Simulation summary

A neutral Ni antisite on the Pt site in PtNi₅Al₆ (space group P4/mmm, No. 123) (48-atom host supercell) was studied in vdW-DF-cx, where its N(E) within ~0.4 eV of EF equals 0.416 states/eV per atom.